| Formula | Space group | Case | Theory | Remark | Heat of formation [eV atom⁻¹] |
|---|---|---|---|---|---|
| ordered Zr0.5Ti0.5Te2 | C2/m | freestanding sheet, 1-layer | SevenNet-l3i5 (machine-learned potential) | doubtful: it includes the strain energy of another functional's geometry | -0.80 |
| Zr4Ir4SiGe3 | Pm | - | r2SCAN+rVV10 | - | -1.04 |
| CrMn2Pt | P4/mmm | - | PBEsol | doubtful | -0.16 |
| RhZn2Al6 | P-62m | - | MACE-MPA-0 (machine-learned potential) | - | -0.26 |
| NaAcPb2SeS3 | Imm2 | - | r2SCAN | - | -1.36 |
| RhAg7 | Fm-3m | - | rev-vdW-DF2 | doubtful: it includes the strain energy of another functional's geometry | 0.09 |
| NbRuCu | I4mm | - | r2SCAN | - | -0.13 |
| NaAlSnPbO6 | R3 | - | PBEsol | - | -1.84 |